Crystal	Space group	Functional	Remark	Result
Ga4N3As	P3m1	N12	-	average volume per atom 13.6 Å³ per atom
Sc3Al2N5	Immm, #71	PET-OMAD-S (machine-learned potential)	without LO-TO splitting	maximum zone-center phonon frequency (no LO-TO splitting) 700 cm⁻¹